compound, method, remark, Gibbs adsorption energy within the harmonic approximation at 200 °C and 10 Pa [eV], Gibbs adsorption energy within the harmonic approximation at 300 °C and 10 Pa [eV], Gibbs adsorption energy within the harmonic approximation at 400 °C and 10 Pa [eV]
CO2 adsorbed on the Mo(321) surface, r²SCAN+rVV10//rev-vdW-DF2, the same calculation in rev-vdW-DF2 missed its lab check on binding energies, -1.17, -0.93, -0.68
Ir(CH2CHCH2)(CO)3 adsorbed on Ir(111), optB88-vdW//rev-vdW-DF2, "the same calculation in rev-vdW-DF2 missed its lab check on binding energies; a bond is so stretched that an adsorbate may be little more than its pieces; a ligand is bound by another atom than usual; some starts fell apart, so it may be short-lived", -2.18, -1.85, -1.53
SiF4 adsorbed on Si-terminated hexagonal MoSi2(10-11), r²SCAN+rVV10//rev-vdW-DF2, the same calculation in rev-vdW-DF2 missed its lab check on binding energies, 0.81, 1.02, 1.23
Ir(CH2CHCH2)(CO)3(ads) on IrSi(011) (b < a < c setting) with outermost Si layer, RPBE//rev-vdW-DF2, the same calculation in rev-vdW-DF2 missed its lab check on binding energies, 0.63, 0.96, 1.30
AlH2F adsorbed on the W(110) surface, rev-vdW-DF2, "this method missed its lab check on binding energies; some starts fell apart, so it may be short-lived", -2.05, -1.80, -1.56
CH3F adsorbed on Al-terminated γ-TiAl(110), r²SCAN+rVV10//rev-vdW-DF2, the same calculation in rev-vdW-DF2 missed its lab check on binding energies; the slab's lower magnetic state isn't used, 0.70, 0.90, 1.09
SiO(ads) on Al3Ti(110) with Al termination, optB88-vdW//rev-vdW-DF2, "the same calculation in rev-vdW-DF2 missed its lab check on binding energies; some starts fell apart, so it may be short-lived", -1.33, -1.08, -0.83
Al(CH3)2Cp adsorbed on Al/Sc-terminated Al3Sc(111), r²SCAN+rVV10//rev-vdW-DF2, the same calculation in rev-vdW-DF2 missed its lab check on binding energies, -0.02, 0.27, 0.56